First-principles data

HgMg3Se2Te2 [Amm2] by AM05 (remark: doubtful: it includes the strain energy of another functional's geometry) -> E_form -0.8 eV/atom
ZnPbOTe [P63mc] by DFT-PBEsol -> E_form -0.8 eV/atom
HgCdMg4S6 [P1] by MACE-MPA-0 (machine-learned potential) -> E_form -1.1 eV/atom
ZrPbO3 [R-3c] by MACE-MPA-0 (machine-learned potential) -> E_form -2.6 eV/atom
Al4GeSb2Se [I-42m] by DFT-HSE06 -> E_form -0.3 eV/atom
InNaAsH [P63mc] by DFT-PBEsol -> E_form -0.2 eV/atom
MnCo2La6 [P-31m] by SOGGA -> E_form 0.2 eV/atom
Cd2NaCsP2 [P4mm] by MACE-MPA-0 (machine-learned potential) -> E_form -0.3 eV/atom
La2CCl2 [P-3m1] by PET-OMat-S+D3(BJ) (machine-learned potential) -> E_form -1.6 eV/atom
BiAgRbCs [Ama2] by SCAN -> E_form -0.4 eV/atom
CuCo3Hf8 [C222] by r2SCAN-L (remark: doubtful: it includes the strain energy of another functional's geometry) -> E_form -0.2 eV/atom
Ti3SiB [Cmcm] by DFT-r2SCAN -> E_form -0.6 eV/atom
CaSiF6 [R-3] by DFT (LDA) -> E_form -3.8 eV/atom; vs lab value: CaSiF6 (tetragonal): formation enthalpy = -2824 kJ/mol, or -3.659 eV/atom (298.15 K)
MnHgBr6 [C2/m] by DFT (LDA) (remark: doubtful: it includes the strain energy of another functional's geometry) -> E_form -0.7 eV/atom
PdBaBN [P4/nmm] by DFT-HSE06 (remark: doubtful: it includes the strain energy of another functional's geometry) -> E_form -0.9 eV/atom
Cd7Pd3 [Im-3m] by LAK (remark: doubtful: it includes the strain energy of another functional's geometry) -> E_form -0.2 eV/atom